compound; symmetry; functional; result
orthorhombic Al3 Cu2 Fe1 Sc2 Zr1; Amm2; r2SCAN; "single-crystal elastic constant C44 44.7 GPa; single-crystal elastic constant C55 72.7 GPa; single-crystal elastic constant C66 66.5 GPa"
monoclinic C1 N2 O2 Sc6; C2/m; r2SCAN; single-crystal elastic constant C46 -11.2 GPa
monoclinic O5 Pd1 Te2; C2/c; r2SCAN+rVV10; single-crystal elastic constant C46 -3.8 GPa
monoclinic C14H12MnN2O6; P21/c; r2SCAN+rVV10; "single-crystal elastic constant C11 139 GPa; single-crystal elastic constant C12 25.9 GPa; single-crystal elastic constant C13 29.0 GPa; single-crystal elastic constant C22 24.1 GPa; single-crystal elastic constant C23 15.3 GPa; single-crystal elastic constant C33 22.8 GPa"
monoclinic At1 Cd1 Sb1; P21/m; r2SCAN+rVV10; single-crystal elastic constant C46 -0.9 GPa
triclinic As4 La2 O9; P-1; r2SCAN; "single-crystal elastic constant C11 108 GPa; single-crystal elastic constant C12 28.3 GPa; single-crystal elastic constant C13 8.4 GPa; single-crystal elastic constant C22 107 GPa; single-crystal elastic constant C23 13.2 GPa; single-crystal elastic constant C33 37.7 GPa"
V5Se2S2; C2/m; r2SCAN; single-crystal elastic constant C46 1.4 GPa
monoclinic O8 Sn1 Sr1 V2; C2/c; r2SCAN; "single-crystal elastic constant C44 40.5 GPa; single-crystal elastic constant C55 24.7 GPa; single-crystal elastic constant C66 40.2 GPa; single-crystal elastic constant C15 15.0 GPa; single-crystal elastic constant C25 7.2 GPa; single-crystal elastic constant C35 2.9 GPa"